Simulation summary

We ran DFT (PBEsol) on PbSnSe2 (R-3m) (+2.4% uniaxial strain along [11-20]) and found that its energy relative to the unstrained cell is 2.795 meV/atom and its uniaxial stress, positive in tension is 1.437 GPa.
We ran DFT (LDA) on WMoS4 (P-3m1) (-1% biaxial strain in the (0001) plane) and found that its energy relative to the unstrained cell is 3.552 meV/atom and its mean in-plane stress, positive in tension is -3.368 GPa.